Simulation summary

Task: estimate the r²SCAN result for Zn2InSbO6 (R3).
Answer: density 6.79 g/cm³, energy above competing phases 13 meV/atom and cohesive energy 4.17 eV/atom

Task: estimate the r²SCAN result for ZrMn6Ge6 (P6/mmm).
Answer: density 7.72 g/cm³, energy above competing phases 5 meV/atom, cohesive energy 4.00 eV/atom and states at Fermi level 0.28 per eV per atom

Q: What does r²SCAN give for LaBN2 (P-1)?
A: The density is 5.78 g/cm³, the energy above competing phases is -12 meV/atom and the cohesive energy is 6.49 eV/atom.

Task: estimate the r²SCAN result for Zr15WO32 (I-42m).
Answer: density 6.37 g/cm³, energy above competing phases 53 meV/atom and cohesive energy 7.42 eV/atom

Task: estimate the r2SCANh result for Fe3Al2Si4 (Cmcm).
Answer: density 5.13 g/cm³ and energy above competing phases 53 meV/atom

Task: estimate the r²SCAN result for SrSc4Pt5 (P4/mmm).
Answer: density 10.90 g/cm³, energy above competing phases 13 meV/atom, cohesive energy 5.85 eV/atom and states at Fermi level 0.48 per eV per atom

Task: estimate the r2SCAN+rVV10 result for CuAu-I ordered In0.5Ga0.5As (P-4m2).
Answer: density 5.50 g/cm³, energy above competing phases 23 meV/atom and cohesive energy 3.33 eV/atom

Q: What does r²SCAN give for La3O3Se (R-3)?
A: The density is 5.88 g/cm³, the energy above competing phases is 24 meV/atom and the cohesive energy is 6.54 eV/atom.

Task: estimate the r²SCAN result for ScTaRu2 (Fm-3m).
Answer: density 11.22 g/cm³, energy above competing phases -58 meV/atom, cohesive energy 6.82 eV/atom and states at Fermi level 0.10 per eV per atom

Q: What does r2SCAN+rVV10 give for Ag2GaAlO4 (P-3m1)?
A: The density is 6.86 g/cm³, the energy above competing phases is 9 meV/atom and the cohesive energy is 4.88 eV/atom.

Q: What does r2SCAN+D4 give for GeAsSe (Pnna)?
A: The density is 4.83 g/cm³ and the energy above competing phases is -23 meV/atom.
Experiment gives GeAsSe (Pnna) a density of 5.03 g/cm³ (X-ray density, X-ray diffraction).

Q: What does r2SCAN+rVV10 give for CaInSb (Cmcm)?
A: The density is 4.99 g/cm³, the energy above competing phases is -11 meV/atom, the cohesive energy is 3.34 eV/atom and the states at Fermi level is 0.06 per eV per atom.

Task: estimate the r²SCAN result for Hf4ZrC4 (I4/m).
Answer: density 11.21 g/cm³, energy above competing phases 28 meV/atom, cohesive energy 7.83 eV/atom and states at Fermi level 0.21 per eV per atom

Task: estimate the r²SCAN result for NaLaOsH6 (F-43m).
Answer: density 6.05 g/cm³, energy above competing phases -113 meV/atom and cohesive energy 3.61 eV/atom

Q: What does r2SCAN+rVV10 give for RbCuO (I4/mmm)?
A: The density is 4.30 g/cm³, the energy above competing phases is -55 meV/atom and the cohesive energy is 3.68 eV/atom.

Task: estimate the r2SCAN+rVV10 result for MnGe2Te4 (R-3m).
Answer: density 6.23 g/cm³, energy above competing phases 6 meV/atom, cohesive energy 3.29 eV/atom and states at Fermi level 0.32 per eV per atom